DFT results

With HSE06, we obtain for the (010) Rh4NiZn surface in C2/m (11.8 Å thick film) a work function φ of 4.18 eV.